Computed values

| Formula | Symmetry | Case | Functional | Calculated band-gap energy [eV] |
|---|---|---|---|---|
| Ga₂InBP₄ | R3m | +1% biaxial strain in the (0001) plane | mTASK | 0.73 |
| Sn₄S₃Se₃Te₂ | P3m1 | - | DFT-HSE06 | 0.00 |
| CdCu₂GeTe₄ | I4̄2m | -1.6% uniaxial strain along [001] | r2SCAN+D3(BJ)-ATM | 0.16 |
| Cd6Zn2Se5Te3 | P3m1 | - | DFT (LDA) | 0.00 |